Crystal; Symmetry; Functional; Result
Rb₂CaV₃F₁₂; R3̄m; DFT-HSE06; maximum absolute local magnetic moment on V (atomic-sphere integration) 1.78 μ_B
Tl₃CrSb₂Te₆; C2/m; r²SCAN+rVV10; volume 32 Å^3/atom
Cu₁₂VAs₃S₁₆; R3c; DFT-r2SCAN; "3d-projected electron count per Cu site in the occupied bands 9.7; occupied Cu 3d band centre relative to the VBM -2.28 eV; 3d-projected electron count per V site in the occupied bands 4.0; occupied V 3d band centre relative to the VBM -3.13 eV; 4s-projected electron count per As site in the occupied bands 1.5; occupied As 4s band centre relative to the VBM -13.27 eV"
Nb₃Mo₃SnSi; R3; DFT-r2SCAN; "Nb 4d contribution to N(E_F) in states per eV per Nb atom 0.38; Mo 4d contribution to N(E_F) in states per eV per Mo atom 0.53; Sn 5s contribution to N(E_F) in states per eV per Sn atom 0.011; Sn 5p contribution to N(E_F) in states per eV per Sn atom 0.064; Si 3p contribution to N(E_F) in states per eV per Si atom 0.085"